Crystal; Space group; System; Method; Remark; Result
hexagonal tantalum disilicide; P6₂22, hexagonal; interstitial indium atom (Inᵢ); PBEsol on r²SCAN geometries; "not checked against measurements; it pushes an atom of Si off its site"; dissolution energy of In, referenced to bulk In 5.77 eV
hexagonal molybdenum phosphide; P6̄m2, hexagonal; substitutional manganese impurity at the molybdenum site (MnMo); RPBE on r²SCAN geometries; not checked against measurements; dissolution energy of Mn with elemental bulk Mn and Mo as reference states 0.83 eV
GeSe (amorphous); -; one He atom, at the minimum-energy site of one simulation cell, centre 2.75 Å from the closest atom of the guest-free glass, closest contact He···Se = 2.82 Å; PBE0-D3(BJ) on r²SCAN+rVV10 geometries; "not checked against measurements; a learned potential made the glass"; E_sol (vs. free gas, < 0 if bound) 0.16 eV
cubic cobalt disilicide; Fm3̄m, cubic; F bound to the Si vacancy, F with 1 Si and 2 Co neighbors, including Si vacancy formation, chemical potentials from gaseous F₂ for F and the pure element for Si; RPBE on rescaled r²SCAN geometries; not checked against measurements; "solution energy E_sol excluding zero-point energy 0.62 eV; dissolution energy with r2SCAN zero-point correction 0.65 eV"